| Formula | Method | Remark | k_hop per path along the easiest direction (T = 25 °C) [s⁻¹] | k_hop per path along the easiest direction (T = 100 °C) [s⁻¹] | k_hop per path along the easiest direction (T = 250 °C) [s⁻¹] | k_hop per path along the easiest direction (T = 400 °C) [s⁻¹] |
|---|---|---|---|---|---|---|
| single W adatom on a single pseudomorphic layer of Rh on Ru(0001) | transition-state theory on RPBE with r2SCAN+rVV10's prefactor | not checked against measurements; the added element's arrangement is assumed | 1900 | 140000 | 1.7e+07 | 2.5e+08 |
| Ag monomer on Cu(111) | transition-state theory on RPBE with r2SCAN+rVV10's prefactor | the same calculation in r2SCAN+rVV10 missed its lab check on barriers; only a scale, as the barrier is under 3 kT | 2.9e+11 | 3.9e+11 | 5.4e+11 | 6.5e+11 |